Simulation summary

formula; system; functional; remark; result
amorphous Al2O3 with 7.2 OH per nm²; "reaction O-H* + HfCl4 → O-HfCl3* + HCl at a full inhibitor layer of butylphosphonic acid (bound by BuPO3H2 + OH* → PC4H10O3* + H2O; 5.4 per nm²), 1.11 nm² cell"; ωB97M-V//r2SCAN+rVV10; "not checked against measurements; from a constrained structure, not a true saddle; one patch of a glass that a learned potential made; the reference layer relaxed to a lower form; the slab has a lower form"; "ETS relative to the separated reactants 5.91 eV; Ea from the adsorbed state 6.37 eV; change in transition-state energy due to the inhibitor (inhibited − uninhibited, most favorable site on each) 7.83 eV"
OH-terminated amorphous HfO2 (6.7 OH nm⁻²); "reaction O-H* + Hf(NMe2)4 → O-Hf(NMe2)3* + HNMe2 (Hf(NMe2)4 = tetrakis(dimethylamido)hafnium) at a full inhibitor layer of ethanethiol (bound by EtSH + OH* → C2H5S* + H2O; 3.3 per nm²), less one molecule per cell,, 1.19 nm² surface unit cell"; optB88-vdW//r2SCAN+rVV10; "not checked against measurements; an unconfirmed saddle; one patch of a glass that a learned potential made"; "ETS relative to the separated reactants -1.61 eV; change in transition-state energy due to the inhibitor (inhibited − uninhibited, most favorable site on each) 0.40 eV"
vitreous SiO2; reaction Si-O + NH3 → Si-NH2 + H-O of one molecule with one Si-O bond, lowest identified by screening such bonds; r2SCAN+rVV10; "barely checked against measurements; a learned potential made the glass; probably about 0.2 eV too low, to judge by coupled cluster on molecules"; reaction barrier measured from the free molecule and the empty glass 0.21 eV
hydroxylated monoclinic ZrO2(-111), with 4.5 bridging OH per nm²; "reaction [C4H10O3P]H* + Ru(EtCp)2 → [C4H10O3P]Ru(EtCp)* + EtCpH (Ru(EtCp)2 = bis(ethylcyclopentadienyl)ruthenium) at a full inhibitor layer of butylphosphonic acid (bound by BuPO3H2 + OH* → PC4H10O3* + H2O; 4.5 per nm²), less one molecule per cell,, 1.33 nm² cell"; r2SCAN+rVV10; "not checked against measurements; from a constrained structure, not a true saddle; the reference layer relaxed to a lower form"; "ETS relative to the separated reactants 2.06 eV; Ea from the adsorbed state 3.02 eV"